{"formula": "AgFe2InTe4", "sg": "I-42m, no. 121", "xc": "r²SCAN+rVV10", "G-modulus [GPa]": 13, "modulus of elasticity [GPa]": 35}
{"formula": "dehydroxylated pyrophyllite (Al2Si4O11)", "sg": "P-1", "xc": "r²SCAN+rVV10", "G-modulus [GPa]": 38, "modulus of elasticity [GPa]": 93}
{"formula": "Mn4N3", "sg": "I4/mmm", "xc": "PBEsol+DMFT at 600 K", "magnetic-ion contribution to the states at the poorer edge of the DMFT gap (0 if there is no gap or a wide band sets it) [%]": 0.00, "DMFT lasting moment m averaged over the Mn sites [μ_B]": 3.99}
{"formula": "double perovskite barium iron molybdate", "xc": "r2SCAN", "ΔHf [eV/atom]": -2.58}
{"formula": "Ca2AlCrO5", "sg": "Ima2", "case": "(010) surface", "xc": "r2SCAN", "specific surface energy [J/m^2]": 1.62}
{"formula": "Sc3Bi2Te", "sg": "C2/m, no. 12", "xc": "r²SCAN+rVV10", "ΔHf [eV/atom]": -1.02}
{"formula": "Ti8C4O3", "sg": "C2/m, no. 12", "xc": "r2SCAN", "ρ [g/cm³]": 5.03, "E_hull (compound itself excluded from the hull) [meV/atom]": 39, "cohesive energy [eV/atom]": 6.81, "electronic density of states at the Fermi level N(EF) [per eV per atom]": 0.42}
{"formula": "YRuO3", "sg": "Pnma", "xc": "r2SCAN", "ΔHf [eV/atom]": -2.44}
{"formula": "Gd6NiTe2", "sg": "P-62m, no. 189", "xc": "PBEsol", "ρ [g/cm³]": 8.92, "E_hull (compound itself excluded from the hull) [meV/atom]": -9, "electronic density of states at the Fermi level N(EF) [per eV per atom]": 0.96}
{"formula": "KReO4 (potassium perrhenate)", "sg": "P21/c, no. 14", "xc": "HSE06", "calculated lowest direct bandgap [eV]": 5.91}
{"formula": "cubic CsPbBr3", "sg": "Pm-3m", "xc": "r2SCAN", "bulk modulus [GPa]": 21, "experimental value": "CsPbBr3 (Pnma): bulk modulus 15.5 GPa"}
{"formula": "SiAs4S8", "sg": "F-43m, no. 216", "xc": "the RPA on formation and cohesion (on r²SCAN's orbitals)", "RPA atomization energy per atom [eV/atom]": 3.11, "E_f (RPA) [eV/atom]": -0.22}
{"formula": "covellite copper(II) sulfide", "xc": "r2SCAN", "net spin moment [μB per atom]": 0.00}
{"formula": "ZrSnO4", "sg": "Cmmm, no. 65", "xc": "HSE06", "net spin moment [μB per atom]": 0.00}
{"formula": "Cu2CdGeSe3S", "sg": "Cm", "xc": "r²SCAN+rVV10", "bulk modulus [GPa]": 70}
{"formula": "half-Heusler MgNiSb", "sg": "F-43m, no. 216", "xc": "r²SCAN+DMFT at 600 K with a fixed double counting, paramagnetic", "paramagnetic DMFT band gap [eV]": 0.0, "m*/m_DFT from DMFT": 1.22, "Sommerfeld coefficient γ per formula unit from DMFT [mJ/(mol K²)]": 4.2, "instantaneous local moment from dynamical mean-field theory [μ_B]": 0.894, "long-time μ_loc (DMFT) [μ_B]": 0.06}
{"formula": "In2GeSe", "sg": "I-42d", "xc": "HSE06", "calculated bandgap energy [eV]": 0.41}
{"formula": "Tm2In3", "sg": "P4/m, no. 83", "xc": "r2SCAN", "ΔHf [eV/atom]": -0.53}
{"formula": "Chevrel-phase SrMo6Se8", "xc": "the RPA on formation and cohesion (on r²SCAN's orbitals)", "RPA atomization energy per atom [eV/atom]": 4.72, "E_f (RPA) [eV/atom]": -0.817}
{"formula": "TiV5", "sg": "C2/m", "case": "(11-1) surface", "xc": "r2SCAN", "electron work function [eV]": 3.73}
{"formula": "cyclododecasulfur (sulfur)", "xc": "HSE06", "calculated bandgap energy [eV]": 3.07, "experimental value": "S (native sulfur, Fddd): band gap 2.6 eV (approximate)"}
{"formula": "Sr2V3O9", "sg": "Cc, no. 9", "xc": "r²SCAN+U", "bulk modulus [GPa]": 90}
{"formula": "SrO (strontium oxide)", "sg": "Pm-3m, no. 221", "case": "(100)-oriented surface", "xc": "r2SCAN", "remark": "perhaps lowered by a distortion", "specific surface energy [J/m^2]": 0.62}
{"formula": "RbCdGeAs2", "sg": "P-1, no. 2", "xc": "r²SCAN+rVV10", "G-modulus [GPa]": 18, "modulus of elasticity [GPa]": 46}
{"formula": "Y2NiSn6", "sg": "Amm2, no. 38", "xc": "r2SCAN", "ρ [g/cm³]": 7.09, "E_hull (compound itself excluded from the hull) [meV/atom]": 15, "cohesive energy [eV/atom]": 4.08, "electronic density of states at the Fermi level N(EF) [per eV per atom]": 0.24}
{"formula": "CS2O3F2", "sg": "P3121, no. 152", "xc": "r²SCAN+rVV10", "V/N [Å^3/atom]": 13.3}
{"formula": "A15 V3Ir(321) surface", "xc": "r2SCAN", "specific surface energy [J/m^2]": 3.38}
{"formula": "Gd3CuO6", "sg": "P-1, no. 2", "xc": "r²SCAN+U+rVV10", "largest local moment [μ_B]": 6.85, "magnetisation μ0M [T]": 0.00, "energy by which FM order is favored over the best competing order [meV per magnetic atom]": -4}
{"formula": "Ru2O5(301) surface", "sg": "C2/c, no. 15", "xc": "r2SCAN", "specific surface energy [J/m^2]": 1.14}
{"formula": "ordered Mg0.2Hg0.4Cd0.4Te", "sg": "I-4m2, no. 119", "case": "light: lamp, lifetime: 1, gap: HSE06, bands: semilocal", "xc": "HSE06, with r²SCAN's spin-orbit correction", "calculated band-gap energy (Eg) in the PV cell [eV]": 0.91}
{"formula": "ScCo3SiC", "sg": "P6/mmm, no. 191", "xc": "r2SCAN", "ρ [g/cm³]": 6.57, "E_hull (compound itself excluded from the hull) [meV/atom]": 40, "cohesive energy [eV/atom]": 5.49, "electronic density of states at the Fermi level N(EF) [per eV per atom]": 0.26}
{"formula": "berlinite (aluminum phosphate)", "case": "(01-12)-oriented surface", "xc": "r2SCAN", "specific surface energy [J/m^2]": 0.97}